O-adsorbed Ag(100) (θ = 9.0 O/nm², initially adsorbate-free surface) (lateral cell area of 1.33 nm²) was studied in r2SCAN+rVV10 (remark: a rebuilt layer, which a real surface needn't reach; from a provisional projection), where its average back-bond ICOHP to Ag before surface modification (bonds that stay intact, surface Ag that receives 2 added O) equals -0.65 eV and its back-bond strength as mean ICOHP after modification, intact Ag–Ag bonds of surface Ag bonded to 2 added O equals -0.47 eV.